Relaxed structures from a DFT study of B2H6 adsorbed on bare Pd(111)

They can include metastable forms and reference structures, such as a clean host or a free molecule. Learned potentials proposed many of the starting structures, and made any amorphous part.

A slab (B2H6Pd64), relaxed in r2SCAN+rVV10 with the first 32 atoms held:
72
Lattice="11.0037 0 0 -5.5019 9.5295 0 0 0 28" pbc="T T F"
Pd 0 1.589 5
Pd 2.751 1.589 5
Pd 5.503 1.589 5
Pd 8.254 1.589 5
Pd -1.375 3.971 5
Pd 1.375 3.971 5
Pd 4.127 3.971 5
Pd 6.878 3.971 5
Pd -2.751 6.354 5
Pd 0 6.354 5
Pd 2.751 6.354 5
Pd 5.503 6.354 5
Pd -4.127 8.736 5
Pd -1.375 8.736 5
Pd 1.375 8.736 5
Pd 4.127 8.736 5
Pd 1.375 0.794 7.246
Pd 4.127 0.794 7.246
Pd 6.878 0.794 7.246
Pd 9.629 0.794 7.246
Pd 0 3.177 7.246
Pd 2.751 3.177 7.246
Pd 5.503 3.177 7.246
Pd 8.254 3.177 7.246
Pd -1.375 5.559 7.246
Pd 1.375 5.559 7.246
Pd 4.127 5.559 7.246
Pd 6.878 5.559 7.246
Pd -2.751 7.942 7.246
Pd 0 7.942 7.246
Pd 2.751 7.942 7.246
Pd 5.503 7.942 7.246
Pd 0.002 0 9.479
Pd -1.373 2.379 9.475
Pd 1.379 2.38 9.476
Pd 4.128 2.384 9.476
Pd 6.882 2.384 9.475
Pd -2.747 4.767 9.473
Pd 0.003 4.776 9.477
Pd 2.752 4.768 9.474
Pd 5.504 4.768 9.475
Pd -4.125 7.151 9.477
Pd -1.372 7.154 9.492
Pd 1.38 7.154 9.491
Pd 4.131 7.151 9.477
Pd -2.729 9.518 9.515
Pd 0.002 9.528 9.491
Pd 2.733 9.517 9.515
Pd 0.011 1.593 11.742
Pd 2.74 1.613 11.742
Pd 5.51 1.633 11.719
Pd 8.282 1.614 11.737
Pd -1.366 3.969 11.729
Pd 1.386 3.971 11.734
Pd 4.135 3.98 11.733
Pd 6.886 3.977 11.729
Pd -2.765 6.337 11.725
Pd 0.008 6.323 11.749
Pd 2.78 6.34 11.729
Pd 5.509 6.356 11.737
Pd -4.139 8.742 11.744
Pd 4.154 8.74 11.744
Pd -1.396 8.752 11.805
Pd 1.41 8.752 11.804
B 0.001 8.211 13.491
H -1.186 8.822 13.475
H 1.186 8.816 13.475
H 0.005 6.873 13.693
H -0.003 8.477 14.855
B 0.003 7.19 14.992
H -1.049 6.848 15.425
H 1.057 6.857 15.428

A slab (B2H6Pd64), relaxed in r2SCAN+rVV10 with the first 32 atoms held:
72
Lattice="11.0037 0 0 -5.5019 9.5295 0 0 0 28" pbc="T T F"
Pd 0 1.589 5
Pd 2.751 1.589 5
Pd 5.503 1.589 5
Pd 8.254 1.589 5
Pd -1.375 3.971 5
Pd 1.375 3.971 5
Pd 4.127 3.971 5
Pd 6.878 3.971 5
Pd -2.751 6.354 5
Pd 0 6.354 5
Pd 2.751 6.354 5
Pd 5.503 6.354 5
Pd -4.127 8.736 5
Pd -1.375 8.736 5
Pd 1.375 8.736 5
Pd 4.127 8.736 5
Pd 1.375 0.794 7.246
Pd 4.127 0.794 7.246
Pd 6.878 0.794 7.246
Pd 9.629 0.794 7.246
Pd 0 3.177 7.246
Pd 2.751 3.177 7.246
Pd 5.503 3.177 7.246
Pd 8.254 3.177 7.246
Pd -1.375 5.559 7.246
Pd 1.375 5.559 7.246
Pd 4.127 5.559 7.246
Pd 6.878 5.559 7.246
Pd -2.751 7.942 7.246
Pd 0 7.942 7.246
Pd 2.751 7.942 7.246
Pd 5.503 7.942 7.246
Pd 10.999 0.001 9.475
Pd -1.377 2.384 9.47
Pd 1.372 2.386 9.474
Pd 4.126 2.38 9.474
Pd 6.876 2.384 9.477
Pd -2.752 4.766 9.477
Pd 0.002 4.781 9.498
Pd 2.75 4.766 9.473
Pd 5.5 4.766 9.475
Pd -4.124 7.149 9.474
Pd -1.364 7.138 9.504
Pd 4.126 7.148 9.473
Pd 1.37 7.151 9.507
Pd -2.745 9.527 9.475
Pd 0.014 9.525 9.505
Pd 2.738 9.52 9.497
Pd 0.005 1.586 11.734
Pd 2.746 1.594 11.734
Pd 5.491 1.619 11.735
Pd 8.267 1.606 11.726
Pd -1.384 3.95 11.726
Pd 1.386 3.95 11.734
Pd 4.128 3.972 11.735
Pd 6.874 3.973 11.733
Pd -2.783 6.348 11.735
Pd 2.776 6.339 11.715
Pd 5.502 6.351 11.735
Pd -4.134 8.738 11.734
Pd 4.15 8.738 11.734
Pd -1.418 8.76 11.731
Pd -0.022 6.327 11.834
Pd 1.387 8.768 11.834
H 0.312 6.003 13.535
H -0.473 8.214 13.45
H 1.835 8.642 13.534
B -0.219 7.037 14.058
B 0.673 8.584 14.057
H 0.837 7.459 14.742
H -1.139 6.861 14.788
H 0.366 9.469 14.786

A slab (B2H6Pd64), relaxed in r2SCAN+rVV10 with the first 32 atoms held:
72
Lattice="11.0037 0 0 -5.5019 9.5295 0 0 0 28" pbc="T T F"
Pd 0 1.589 5
Pd 2.751 1.589 5
Pd 5.503 1.589 5
Pd 8.254 1.589 5
Pd -1.375 3.971 5
Pd 1.375 3.971 5
Pd 4.127 3.971 5
Pd 6.878 3.971 5
Pd -2.751 6.354 5
Pd 0 6.354 5
Pd 2.751 6.354 5
Pd 5.503 6.354 5
Pd -4.127 8.736 5
Pd -1.375 8.736 5
Pd 1.375 8.736 5
Pd 4.127 8.736 5
Pd 1.375 0.794 7.246
Pd 4.127 0.794 7.246
Pd 6.878 0.794 7.246
Pd 9.629 0.794 7.246
Pd 0 3.177 7.246
Pd 2.751 3.177 7.246
Pd 5.503 3.177 7.246
Pd 8.254 3.177 7.246
Pd -1.375 5.559 7.246
Pd 1.375 5.559 7.246
Pd 4.127 5.559 7.246
Pd 6.878 5.559 7.246
Pd -2.751 7.942 7.246
Pd 0 7.942 7.246
Pd 2.751 7.942 7.246
Pd 5.503 7.942 7.246
Pd 0.011 0.008 9.474
Pd 2.761 0.004 9.473
Pd 5.509 0.008 9.476
Pd 8.265 0.014 9.479
Pd -1.369 2.387 9.49
Pd 1.383 2.389 9.474
Pd 4.136 2.388 9.485
Pd 6.887 2.393 9.503
Pd -2.739 4.771 9.498
Pd -0.003 4.759 9.507
Pd 2.761 4.766 9.48
Pd 5.516 4.764 9.505
Pd -1.378 7.143 9.503
Pd 4.146 7.147 9.483
Pd -4.121 7.15 9.49
Pd 1.385 7.151 9.468
Pd 0.036 1.588 11.736
Pd 2.756 1.593 11.733
Pd 1.416 3.985 11.744
Pd 0.078 6.392 11.741
Pd 2.783 6.37 11.736
Pd 1.411 8.747 11.725
Pd 4.153 8.748 11.734
Pd -4.11 8.768 11.728
Pd -1.336 8.761 11.732
Pd 5.515 1.561 11.756
Pd 8.283 1.566 11.771
Pd -1.295 3.989 11.784
Pd 4.109 3.996 11.763
Pd 6.913 3.987 11.789
Pd -2.691 6.415 11.779
Pd 5.501 6.384 11.779
H 5.414 3.122 12.55
B 8.266 3.703 13.447
B 7.329 5.324 13.434
H -1.412 3.822 13.49
H -2.905 6.416 13.477
H 7.98 2.718 14.08
H 6.33 5.577 14.061
H 8.026 4.653 14.343

A slab (B2H6Pd64), relaxed in rev-vdW-DF2 with the first 32 atoms held:
72
Lattice="11.0752 0 0 -5.5376 9.5914 0 0 0 28.182" pbc="T T F"
Pd 0 1.599 5.033
Pd 2.769 1.599 5.033
Pd 5.539 1.599 5.033
Pd 8.308 1.599 5.033
Pd -1.384 3.997 5.033
Pd 1.384 3.997 5.033
Pd 4.154 3.997 5.033
Pd 6.923 3.997 5.033
Pd -2.769 6.395 5.033
Pd 0 6.395 5.033
Pd 2.769 6.395 5.033
Pd 5.539 6.395 5.033
Pd -4.154 8.793 5.033
Pd -1.384 8.793 5.033
Pd 1.384 8.793 5.033
Pd 4.154 8.793 5.033
Pd 1.384 0.799 7.293
Pd 4.154 0.799 7.293
Pd 6.923 0.799 7.293
Pd 9.692 0.799 7.293
Pd 0 3.198 7.293
Pd 2.769 3.198 7.293
Pd 5.539 3.198 7.293
Pd 8.308 3.198 7.293
Pd -1.384 5.595 7.293
Pd 1.384 5.595 7.293
Pd 4.154 5.595 7.293
Pd 6.923 5.595 7.293
Pd -2.769 7.994 7.293
Pd 0 7.994 7.293
Pd 2.769 7.994 7.293
Pd 5.539 7.994 7.293
Pd -0.002 0.003 9.536
Pd 5.539 0.001 9.537
Pd 8.307 0 9.532
Pd 1.384 2.398 9.533
Pd 4.152 2.399 9.536
Pd 6.923 2.397 9.537
Pd 2.768 4.797 9.533
Pd 5.541 4.797 9.535
Pd -4.15 7.192 9.531
Pd 4.15 7.194 9.535
Pd -2.768 9.589 9.535
Pd -1.381 2.417 9.563
Pd -2.761 4.789 9.553
Pd -0.011 4.802 9.573
Pd -1.375 7.191 9.553
Pd 1.37 7.182 9.562
Pd 0.014 1.569 11.807
Pd 2.776 1.594 11.805
Pd 5.538 1.599 11.804
Pd 8.301 1.575 11.801
Pd 1.417 3.978 11.786
Pd 4.161 3.993 11.805
Pd 6.905 3.993 11.803
Pd -2.794 6.409 11.786
Pd 2.802 6.397 11.807
Pd 5.541 6.394 11.807
Pd -4.151 8.79 11.807
Pd -1.39 8.809 11.803
Pd 1.403 8.809 11.801
Pd 4.163 8.787 11.809
Pd -1.397 3.962 11.901
Pd 0.023 6.423 11.9
H -1.86 4.11 13.632
H 0.419 4.556 13.566
H -0.339 6.752 13.63
B -0.72 4.185 14.19
B 0.169 5.729 14.188
H -0.41 3.3 14.929
H -0.902 5.319 14.868
H 1.091 5.906 14.926

A slab (B2H6Pd64), relaxed in vdW-DF2 with the first 32 atoms held:
72
Lattice="11.5682 0 0 -5.7841 10.0183 0 0 0 29.4364" pbc="T T F"
Pd 0 1.671 5.257
Pd 2.892 1.671 5.257
Pd 5.785 1.671 5.257
Pd 8.677 1.671 5.257
Pd -1.446 4.175 5.257
Pd 1.445 4.175 5.257
Pd 4.339 4.175 5.257
Pd 7.231 4.175 5.257
Pd -2.892 6.68 5.257
Pd 0 6.68 5.257
Pd 2.892 6.68 5.257
Pd 5.785 6.68 5.257
Pd -4.339 9.184 5.257
Pd -1.446 9.184 5.257
Pd 1.445 9.184 5.257
Pd 4.339 9.184 5.257
Pd 1.445 0.835 7.618
Pd 4.339 0.835 7.618
Pd 7.231 0.835 7.618
Pd 10.123 0.835 7.618
Pd 0 3.34 7.618
Pd 2.892 3.34 7.618
Pd 5.785 3.34 7.618
Pd 8.677 3.34 7.618
Pd -1.446 5.844 7.618
Pd 1.445 5.844 7.618
Pd 4.339 5.844 7.618
Pd 7.231 5.844 7.618
Pd -2.892 8.349 7.618
Pd 0 8.349 7.618
Pd 2.892 8.349 7.618
Pd 5.785 8.349 7.618
Pd -0.001 0.001 9.961
Pd 2.891 -0.001 9.96
Pd 5.784 0.001 9.962
Pd 8.677 0 9.958
Pd -1.445 2.511 9.967
Pd 1.445 2.504 9.957
Pd 4.337 2.506 9.962
Pd 7.23 2.504 9.961
Pd -2.888 5.006 9.967
Pd -0.005 5.013 9.973
Pd 2.893 5.011 9.957
Pd 5.785 5.011 9.96
Pd -4.338 7.514 9.958
Pd -1.441 7.513 9.967
Pd 1.441 7.51 9.966
Pd 4.337 7.515 9.96
Pd 0.013 1.658 12.328
Pd 2.901 1.665 12.332
Pd 5.789 1.667 12.331
Pd 8.68 1.657 12.326
Pd 1.468 4.162 12.312
Pd 4.347 4.17 12.332
Pd 7.227 4.169 12.327
Pd -2.896 6.682 12.318
Pd 2.909 6.674 12.327
Pd 5.791 6.676 12.332
Pd -4.331 9.18 12.332
Pd -1.443 9.189 12.327
Pd 1.459 9.188 12.326
Pd 4.348 9.178 12.332
Pd -1.449 4.158 12.356
Pd 0.013 6.69 12.356
H -1.509 4.205 14.693
H -0.058 6.717 14.695
H 0.382 4.788 15.233
B -0.827 4.465 15.64
B 0.057 5.996 15.641
H -1.147 5.67 16.066
H -0.745 3.724 16.555
H 0.74 6.295 16.556

A slab (B2H6Pd64), relaxed in RPBE with the first 32 atoms held:
72
Lattice="11.2557 0 0 -5.6278 9.7477 0 0 0 28.6412" pbc="T T F"
Pd 0 1.625 5.114
Pd 2.814 1.625 5.114
Pd 5.629 1.625 5.114
Pd 8.443 1.625 5.114
Pd -1.406 4.062 5.114
Pd 1.407 4.062 5.114
Pd 4.221 4.062 5.114
Pd 7.036 4.062 5.114
Pd -2.814 6.5 5.114
Pd 0 6.5 5.114
Pd 2.814 6.5 5.114
Pd 5.629 6.5 5.114
Pd -4.221 8.936 5.114
Pd -1.407 8.936 5.114
Pd 1.407 8.936 5.114
Pd 4.221 8.936 5.114
Pd 1.407 0.812 7.412
Pd 4.221 0.812 7.412
Pd 7.035 0.812 7.412
Pd 9.85 0.812 7.412
Pd 0 3.25 7.412
Pd 2.814 3.25 7.412
Pd 5.629 3.25 7.412
Pd 8.443 3.25 7.412
Pd -1.407 5.686 7.412
Pd 1.406 5.686 7.412
Pd 4.221 5.686 7.412
Pd 7.035 5.686 7.412
Pd -2.814 8.124 7.412
Pd 0 8.124 7.412
Pd 2.814 8.124 7.412
Pd 5.629 8.124 7.412
Pd -0.004 0.004 9.687
Pd 5.629 0.001 9.687
Pd 8.442 0.001 9.683
Pd 1.406 2.437 9.683
Pd 4.22 2.438 9.686
Pd 7.035 2.436 9.687
Pd -1.403 2.461 9.721
Pd -2.804 4.866 9.708
Pd -0.013 4.881 9.735
Pd 2.813 4.875 9.683
Pd 5.631 4.875 9.685
Pd -4.219 7.31 9.68
Pd -1.395 7.306 9.708
Pd 1.388 7.296 9.72
Pd 4.216 7.312 9.686
Pd -2.813 9.744 9.685
Pd 0.016 1.597 11.99
Pd 2.822 1.62 11.989
Pd 5.628 1.624 11.987
Pd 8.436 1.602 11.984
Pd 1.442 4.042 11.966
Pd 4.229 4.057 11.989
Pd 7.017 4.058 11.984
Pd -2.844 6.516 11.964
Pd 2.846 6.499 11.989
Pd 5.629 6.499 11.99
Pd -4.22 8.934 11.991
Pd 4.229 8.931 11.992
Pd -1.412 8.952 11.985
Pd 1.424 8.951 11.984
Pd -1.417 4.03 12.118
Pd 0.024 6.523 12.117
H -1.901 4.218 13.907
H 0.289 4.702 13.897
H -0.364 6.84 13.919
B -0.824 4.314 14.543
B 0.073 5.853 14.555
H -1.029 5.462 15.196
H -0.519 3.439 15.296
H 0.983 6.011 15.313

A slab (Pd64), relaxed in RPBE with the first 32 atoms held:
64
Lattice="11.2557 0 0 -5.6278 9.7477 0 0 0 28.6412" pbc="T T F"
Pd 0 1.625 5.114
Pd 2.814 1.625 5.114
Pd 5.629 1.625 5.114
Pd 8.443 1.625 5.114
Pd -1.406 4.062 5.114
Pd 1.407 4.062 5.114
Pd 4.221 4.062 5.114
Pd 7.036 4.062 5.114
Pd -2.814 6.5 5.114
Pd 0 6.5 5.114
Pd 2.814 6.5 5.114
Pd 5.629 6.5 5.114
Pd -4.221 8.936 5.114
Pd -1.407 8.936 5.114
Pd 1.407 8.936 5.114
Pd 4.221 8.936 5.114
Pd 1.407 0.812 7.412
Pd 4.221 0.812 7.412
Pd 7.035 0.812 7.412
Pd 9.85 0.812 7.412
Pd 0 3.25 7.412
Pd 2.814 3.25 7.412
Pd 5.629 3.25 7.412
Pd 8.443 3.25 7.412
Pd -1.407 5.686 7.412
Pd 1.406 5.686 7.412
Pd 4.221 5.686 7.412
Pd 7.035 5.686 7.412
Pd -2.814 8.124 7.412
Pd 0 8.124 7.412
Pd 2.814 8.124 7.412
Pd 5.629 8.124 7.412
Pd 2.812 0.002 9.694
Pd 5.626 0.002 9.695
Pd 8.44 0.001 9.695
Pd 11.254 0.002 9.695
Pd -1.409 2.438 9.695
Pd 1.405 2.438 9.694
Pd 4.219 2.439 9.694
Pd 7.033 2.438 9.694
Pd -2.816 4.875 9.695
Pd -0.002 4.875 9.695
Pd 2.812 4.875 9.694
Pd 5.626 4.875 9.695
Pd -1.409 7.312 9.694
Pd 1.405 7.312 9.694
Pd 4.219 7.312 9.694
Pd 7.033 7.312 9.695
Pd 0.005 1.622 11.999
Pd 2.819 1.622 11.998
Pd 5.633 1.622 11.998
Pd 8.447 1.622 11.999
Pd -1.402 4.059 11.999
Pd 1.412 4.059 11.999
Pd 4.226 4.059 11.998
Pd 7.04 4.059 11.999
Pd -2.809 6.496 11.999
Pd 0.005 6.496 11.999
Pd 2.819 6.496 11.998
Pd 5.633 6.496 11.999
Pd -4.215 8.933 11.999
Pd -1.402 8.933 11.999
Pd 1.412 8.933 11.999
Pd 4.226 8.933 11.999

A slab (B2H6Pd64), relaxed in rev-vdW-DF2 with the first 32 atoms held:
72
Lattice="11.0752 0 0 -5.5376 9.5914 0 0 0 28.182" pbc="T T F"
Pd 0 1.599 5.033
Pd 2.769 1.599 5.033
Pd 5.539 1.599 5.033
Pd 8.308 1.599 5.033
Pd -1.384 3.997 5.033
Pd 1.384 3.997 5.033
Pd 4.154 3.997 5.033
Pd 6.923 3.997 5.033
Pd -2.769 6.395 5.033
Pd 0 6.395 5.033
Pd 2.769 6.395 5.033
Pd 5.539 6.395 5.033
Pd -4.154 8.793 5.033
Pd -1.384 8.793 5.033
Pd 1.384 8.793 5.033
Pd 4.154 8.793 5.033
Pd 1.384 0.799 7.293
Pd 4.154 0.799 7.293
Pd 6.923 0.799 7.293
Pd 9.692 0.799 7.293
Pd 0 3.198 7.293
Pd 2.769 3.198 7.293
Pd 5.539 3.198 7.293
Pd 8.308 3.198 7.293
Pd -1.384 5.595 7.293
Pd 1.384 5.595 7.293
Pd 4.154 5.595 7.293
Pd 6.923 5.595 7.293
Pd -2.769 7.994 7.293
Pd 0 7.994 7.293
Pd 2.769 7.994 7.293
Pd 5.539 7.994 7.293
Pd 0.007 0.008 9.534
Pd 2.776 0.005 9.534
Pd 5.542 0.008 9.536
Pd 8.314 0.014 9.539
Pd -1.382 2.404 9.548
Pd 1.389 2.405 9.535
Pd 4.159 2.404 9.544
Pd 2.775 4.798 9.54
Pd -4.15 7.197 9.548
Pd 1.39 7.198 9.529
Pd 4.168 7.195 9.542
Pd 6.927 2.41 9.561
Pd -2.761 4.803 9.558
Pd -0.007 4.791 9.565
Pd 5.549 4.796 9.564
Pd -1.391 7.191 9.561
Pd 0.028 1.599 11.806
Pd 2.767 1.605 11.804
Pd 5.542 1.573 11.827
Pd 8.327 1.578 11.835
Pd 1.416 4.011 11.815
Pd 4.13 4.021 11.833
Pd 0.066 6.432 11.811
Pd 2.793 6.411 11.809
Pd 5.531 6.425 11.841
Pd -4.145 8.825 11.799
Pd -1.355 8.817 11.803
Pd 1.411 8.804 11.799
Pd 4.172 8.805 11.806
Pd -1.314 4.013 11.856
Pd 6.953 4.014 11.869
Pd -2.719 6.454 11.85
H 5.46 3.15 12.633
B 8.315 3.73 13.543
B 7.381 5.354 13.531
H -1.437 3.842 13.585
H -2.928 6.444 13.573
H 8.019 2.74 14.174
H 6.374 5.604 14.158
H 8.081 4.682 14.441

A slab (B2H6Pd64), relaxed in vdW-DF2 with the first 32 atoms held:
72
Lattice="11.5682 0 0 -5.7841 10.0183 0 0 0 29.4364" pbc="T T F"
Pd 0 1.671 5.257
Pd 2.892 1.671 5.257
Pd 5.785 1.671 5.257
Pd 8.677 1.671 5.257
Pd -1.446 4.175 5.257
Pd 1.445 4.175 5.257
Pd 4.339 4.175 5.257
Pd 7.231 4.175 5.257
Pd -2.892 6.68 5.257
Pd 0 6.68 5.257
Pd 2.892 6.68 5.257
Pd 5.785 6.68 5.257
Pd -4.339 9.184 5.257
Pd -1.446 9.184 5.257
Pd 1.445 9.184 5.257
Pd 4.339 9.184 5.257
Pd 1.445 0.835 7.618
Pd 4.339 0.835 7.618
Pd 7.231 0.835 7.618
Pd 10.123 0.835 7.618
Pd 0 3.34 7.618
Pd 2.892 3.34 7.618
Pd 5.785 3.34 7.618
Pd 8.677 3.34 7.618
Pd -1.446 5.844 7.618
Pd 1.445 5.844 7.618
Pd 4.339 5.844 7.618
Pd 7.231 5.844 7.618
Pd -2.892 8.349 7.618
Pd 0 8.349 7.618
Pd 2.892 8.349 7.618
Pd 5.785 8.349 7.618
Pd 0.007 0.007 9.948
Pd 8.68 0.011 9.943
Pd 1.448 7.517 9.947
Pd 4.349 7.513 9.944
Pd 2.902 0.008 9.952
Pd 5.789 0.016 9.956
Pd -1.438 2.516 9.96
Pd 1.455 2.514 9.952
Pd 4.351 2.516 9.969
Pd 7.239 2.536 10.002
Pd -2.883 5.016 10
Pd -0.008 5.003 9.992
Pd 2.906 5.011 9.96
Pd 5.814 5.002 10.005
Pd -4.328 7.519 9.962
Pd -1.456 7.51 9.99
Pd 8.712 1.619 12.305
Pd 0.041 1.664 12.317
Pd 2.901 1.682 12.32
Pd 1.49 4.188 12.333
Pd 0.076 6.719 12.33
Pd 2.915 6.695 12.325
Pd 5.753 6.733 12.309
Pd -4.325 9.224 12.311
Pd -1.408 9.218 12.32
Pd 1.472 9.196 12.314
Pd 4.357 9.195 12.314
Pd 5.814 1.654 12.362
Pd -1.356 4.18 12.382
Pd 4.332 4.214 12.371
Pd -2.842 6.759 12.378
Pd 7.334 4.232 12.533
H 5.706 3.301 13.071
H -1.609 3.991 14.223
H -3.137 6.64 14.212
B 8.707 3.975 14.313
B 7.791 5.562 14.305
H 8.311 3.008 14.879
H 6.754 5.706 14.867
H 8.57 4.959 15.169

A slab (B2H6Pd64), relaxed in RPBE with the first 32 atoms held:
72
Lattice="11.2557 0 0 -5.6278 9.7477 0 0 0 28.6412" pbc="T T F"
Pd 0 1.625 5.114
Pd 2.814 1.625 5.114
Pd 5.629 1.625 5.114
Pd 8.443 1.625 5.114
Pd -1.406 4.062 5.114
Pd 1.407 4.062 5.114
Pd 4.221 4.062 5.114
Pd 7.036 4.062 5.114
Pd -2.814 6.5 5.114
Pd 0 6.5 5.114
Pd 2.814 6.5 5.114
Pd 5.629 6.5 5.114
Pd -4.221 8.936 5.114
Pd -1.407 8.936 5.114
Pd 1.407 8.936 5.114
Pd 4.221 8.936 5.114
Pd 1.407 0.812 7.412
Pd 4.221 0.812 7.412
Pd 7.035 0.812 7.412
Pd 9.85 0.812 7.412
Pd 0 3.25 7.412
Pd 2.814 3.25 7.412
Pd 5.629 3.25 7.412
Pd 8.443 3.25 7.412
Pd -1.407 5.686 7.412
Pd 1.406 5.686 7.412
Pd 4.221 5.686 7.412
Pd 7.035 5.686 7.412
Pd -2.814 8.124 7.412
Pd 0 8.124 7.412
Pd 2.814 8.124 7.412
Pd 5.629 8.124 7.412
Pd 0.004 0.009 9.683
Pd 2.818 0.006 9.684
Pd 5.628 0.011 9.687
Pd 8.446 0.015 9.685
Pd -1.406 2.446 9.699
Pd 1.41 2.445 9.685
Pd 4.225 2.445 9.695
Pd 7.038 2.457 9.722
Pd -2.809 4.881 9.723
Pd -0.012 4.868 9.721
Pd 2.82 4.875 9.691
Pd 5.644 4.871 9.726
Pd -4.218 7.315 9.7
Pd -1.419 7.307 9.718
Pd 1.409 7.315 9.68
Pd 4.233 7.311 9.688
Pd 0.026 1.624 11.987
Pd 2.808 1.633 11.988
Pd 5.631 1.609 12.018
Pd 8.46 1.6 12.009
Pd 1.435 4.078 11.997
Pd 4.201 4.086 12.024
Pd 0.063 6.538 11.992
Pd 2.834 6.514 11.99
Pd 5.611 6.535 12.015
Pd 4.233 8.948 11.984
Pd -4.218 8.972 11.98
Pd -1.381 8.963 11.985
Pd 1.427 8.951 11.979
Pd -1.345 4.071 12.059
Pd 7.075 4.09 12.122
Pd -2.778 6.56 12.055
H 5.542 3.203 12.793
B 8.477 3.832 13.796
H -1.456 3.891 13.798
B 7.549 5.446 13.787
H -2.986 6.561 13.788
H 6.561 5.667 14.449
H 8.164 2.871 14.46
H 8.311 4.815 14.679
